Calculated properties

chd adsorbed on Ru(0001) precovered with 1.9 (EtCp) per nm², 1.59 nm² cell, chd: 1,3-cyclohexadiene | RPBE//rev-vdW-DF2 (remark: the same calculation in rev-vdW-DF2 missed its lab check on clean surfaces; the clean surface's cell may differ in width) | change in adsorption energy relative to the clean surface (positive = weaker binding) 0.58 eV